DFT results

WC gives ordered RbAu₃Sn₀.₅Si₀.₅ (space group R3m, no. 160) (remark: doubtful: it includes the strain energy of another functional's geometry) an enthalpy of formation of -0.19 eV/atom.